DFT results

We ran hybrid DFT (HSE06) on Ir2Cu2Ni (C2/m) and found that its E_f is 0.07 eV atom⁻¹.

We ran WC on Heusler Ag₂InLa and found that its E_f is -0.36 eV atom⁻¹.

We ran DFT-PBEsol on In2Ga3SbAs4 (R3m) and found that its E_f is -0.17 eV atom⁻¹.

When NbPS (Immm, no. 71) is calculated with r²SCAN+D3(BJ)+SOC (remark: doubtful: it includes the strain energy of another functional's geometry), the E_f is -1.05 eV atom⁻¹.

When NaTlSe2 (P-6m2) is calculated with DFT-PBEsol, the E_f is -0.52 eV atom⁻¹.

When Zn3CdO4 (Pm-3m) is calculated with DFT (r2SCAN), the E_f is -1.36 eV atom⁻¹.

We ran SevenNet-l3i5 (machine-learned potential) on FH₄K₅ (R3̄m, no. 166) and found that its E_f is -0.72 eV atom⁻¹.

We ran optB88-vdW on O₄SnZn₂ (Cmmm, no. 65) and found that its E_f is -1.66 eV atom⁻¹.